{"formula": "GaHPo", "sg": "Cm", "xc": "r²SCAN+rVV10", "shortest H–H distance [Å]": 0.75, "shortest Ga–Ga distance [Å]": 2.43, "distance between the nearest gallium and polonium atoms [Å]": 2.76}
{"formula": "TlBiP2S7", "sg": "P21/c, #14", "xc": "r²SCAN", "r2SCAN band gap without spin-orbit coupling [eV]": 2.49}
{"formula": "KCoTeO6", "sg": "P312, #149", "xc": "r²SCAN+U", "absolute difference between majority- and minority-spin VBM energies [eV]": 0.37, "CBM offset between the two spin channels [eV]": 0.42}
{"formula": "La12In3Sn", "sg": "P4/mmm", "xc": "r²SCAN", "principal component of the electric field gradient at the tin site [×10²¹ V/m²]": 0.07, "quadrupole asymmetry parameter for tin": 0.00}
{"formula": "Ba3SeS2", "sg": "C2/c, #15", "xc": "r²SCAN+rVV10", "principal component of the electric field gradient at the selenium site [×10²¹ V/m²]": 0.63, "quadrupole asymmetry parameter for selenium": 0.23}
{"formula": "EuOs2P2", "sg": "I4/mmm", "xc": "r²SCAN", "bare intraband plasma frequency ħω_p [eV]": 3.66, "lowest of the three principal unscreened plasma energies [eV]": 3.53, "energy of the lowest plasmon mode [eV]": 19.51, "solar absorptivity of the opaque material [%]": 53, "visible light transmittance of a 10 nm film [%]": 38, "bandwidth of hyperbolic dispersion [eV]": 0.00}
{"formula": "Co3Ru", "sg": "P-6m2, #187", "case": "ruthenium-99 Mössbauer spectra", "xc": "r²SCAN", "Ru IS vs. Ru metal [mm/s]": 0.15, "Ru quadrupole interaction eQV_zz [mm/s]": 0.29, "principal component of the electric field gradient at the ruthenium site [×10²¹ V/m²]": 3.69, "quadrupole asymmetry parameter for ruthenium": 0.00}
{"formula": "GaAlSb2", "sg": "I-42d, #122", "xc": "GW (G0W0 from r²SCAN)", "computed lowest direct bandgap [eV]": 1.66, "VBM quasiparticle weight Z": 0.78, "quasi-particle pole strength at the conduction band bottom": 0.78, "computed Eg (with SOC) [eV]": 1.35, "computed min. direct gap (incl. SOC) [eV]": 1.46}
{"formula": "Sr2Mg6Al3", "sg": "P-62m, #189", "xc": "r²SCAN", "absorption cross section per unit volume of a small sphere in water from 400 to 700 nm [μm²/μm³]": 18, "absorption cross section per unit volume of a small sphere in water from 700 to 1350 nm [μm²/μm³]": 5.7}
{"formula": "La3Mg2Pt3In", "sg": "Amm2, #38", "xc": "r²SCAN", "La 5d projected DOS at the Fermi level (states/eV per La atom)": 0.93, "La 4f projected DOS at the Fermi level (states/eV per La atom)": 0.13, "Pt 5d projected DOS at the Fermi level (states/eV per Pt atom)": 0.17, "In 5s projected DOS at the Fermi level (states/eV per In atom)": 0.050, "In 5p projected DOS at the Fermi level (states/eV per In atom)": 0.93}
{"formula": "C14H32B2CoO18", "sg": "P-1, #2", "xc": "r²SCAN+rVV10 shifted to the HSE06 gap", "refractive index in the long-wavelength limit": 1.61, "optical dielectric constant": 2.58, "optical constant n at 589 nm": 1.63, "double refraction at long wavelengths": 0.230, "refractive-index anisotropy at 589 nm": 0.253, "Vd": 40}
{"formula": "Nb3Co8Al", "sg": "P3m1, #156", "xc": "r²SCAN", "magnetic moment per atom [μB per atom]": 1.1}
{"formula": "C12H14Cl2N2Pd", "sg": "P-1, #2", "xc": "r²SCAN+rVV10", "E_hull [meV per atom]": 185, "cohesive energy [eV atom⁻¹]": 4.73, "density [g/cc]": 1.90}
{"formula": "CaThV2O8", "sg": "I-4m2", "xc": "r²SCAN", "magnitude of e²qQ/h at the Th site [MHz]": 225, "highest zero-field quadrupole resonance frequency of the Th nuclei [MHz]": 67.4}
{"formula": "Rb2Na2CmO4", "sg": "C2/m, #12", "xc": "r²SCAN", "electron density-of-states effective mass [m₀]": 8.4, "conduction band effective density of states Nc at room temperature [per cm³]": 6.1e+20, "gap to the next-higher conduction band in the same spin channel [eV]": 1.30, "hole effective mass mh* [m₀]": 6.7, "DOS effective mass m*_DOS (holes) [m₀]": 14, "effective valence band density of states (300 K) [per cm³]": 1.3e+21}
{"formula": "KTi2Br7", "sg": "P21/m, #11", "xc": "r²SCAN+U+rVV10", "magnitude of e²qQ/h at the Ti site [MHz]": 36.8, "highest zero-field quadrupole resonance frequency of the Ti nuclei [MHz]": 7.89}